TaPt4Zn3 [P4/mmm], neutral Pt vacancy (next to 4 Pt, 4 Ta and 4 Zn), 32-atom cell | OFR2 | density of states within about 0.4 eV of the Fermi level: 0.372 states/eV per atom
AuCu₂GaTe₄ [Amm2, #38] | HISS | density of states within about 0.4 eV of the Fermi level: 0.328 states/eV per atom
Y6Ge2SbSe3 [P-1], neutral Ge vacancy, 36-atom cell | PBEsol | density of states within about 0.4 eV of the Fermi level: 0.309 states/eV per atom
Ta2WMoSe8 [P1] | HSE06 | density of states within about 0.4 eV of the Fermi level: 0.339 states/eV per atom